Computed values

Crystal & Symmetry & System & Theory & Remark & Result \\
\hline
Cd$_{2}$SeTe(11$\bar{2}$0) surface & P3m1 & 9.1 Å film & DFT-r2SCAN & doubtful: it includes the strain energy of another functional's geometry & surface energy σ 0.2 J m-2 \\
SnSi$_{3}$O$_{8}$ & Immm & neutral vacant silicon site (4-fold site), 36-atom cell & DFT-PBE & doubtful: the moment doesn't fit the electron count, so bands are partly filled on this k-mesh & total magnetization of the cell 1.706 μB; largest atomic spin magnetic moment 0.400 μB \\
CsLiTeO$_{4}$ & I$\bar{4}$ & - & DFT-PBE & - & a-axis length 6.034 angstrom; c-axis length 8.210 angstrom \\
Cs$_{2}$CuNbSe$_{4}$ (cesium copper niobium selenide) & Fddd & (100) face, 4.3 Å film & DFT-PBEsol & - & surface energy σ 0.9 J m-2 \\